At the rev-vdW-DF2 level, Ru(C6H6)(tmm) adsorbed on Ru(0001) precovered with 7.5 CO per nm² (1.59 nm² cell, tmm: trimethylenemethane) shows a d_min(C–Ru), adsorbate C to surface Ru of 2.31 Å, a length of the longest Ru-C bond within the adsorbed species of 2.31 Å and a maximum C–C bond distance in the adsorbate of 1.47 Å.